Calculated properties

When RbPuSnTe3 [P21/m, No. 11] is calculated with DFT-HSE06, the calculated band gap is 1.2 eV.

We ran DFT-HSE06 on KFe2Al3Si2O10(OH)2 [P1] and found that its calculated band gap is 3.8 eV.

When C9H8O4 [P-1, No. 2] is calculated with DFT-HSE06, the calculated band gap is 4.7 eV.

We ran DFT-HSE06 on Cs2CdFe(CN)6 [Fm-3m, No. 225] and found that its calculated band gap is 5.7 eV.

We ran DFT-HSE06 on AgC2N3 [P3121] and found that its calculated band gap is 4.4 eV.

We ran r2SCAN+rVV10 on Rb3Tl2Br9 [P-3m1, No. 164] and found that its calculated band gap is 0.3 eV.

We ran DFT-HSE06 on PtSeS [R-3m, No. 166] and found that its calculated band gap is 0.7 eV.

When Y3NTe3 [P21/c, No. 14] is calculated with r2SCAN+rVV10, the calculated band gap is 1.4 eV.

When C5H9LiO2 [P21/c, No. 14] is calculated with r2SCAN+rVV10, the calculated band gap is 5.7 eV.

We ran DFT-HSE06 on NaPbMoF6 [P-31c, No. 163] and found that its calculated band gap is 3.8 eV.

We ran DFT-HSE06 on Sr2AgOsO6 [P-1] and found that its calculated band gap is 0.2 eV.

We ran DFT-HSE06 on Ba2PbTeO6 [C2/m, No. 12] and found that its calculated band gap is 3.0 eV.